crystal & symmetry & case & functional & result \\
\hline
BN$_4$PSi & #146 & +1.5% biaxial strain parallel to (10-10) & r2SCAN+D4 & total energy per atom referenced to zero strain 7.829 meV/atom; avg. in-plane stress (+ = tension) 7.069 GPa \\
MgPd2Au & C2/m & - & r2SCAN+D3(BJ) & electronic DOS in a window of about ±0.4 eV centered on the Fermi energy 0.484 states/eV per atom \\